Within r2SCAN meta-GGA, Zn5S2Se2Te [R3m] is found to have a lattice constant a of 3.992 Å, a lattice constant c of 49.01 Å, a density of 4.984 g/cm³ and a mean distance to the nearest neighbour of 2.402 Å.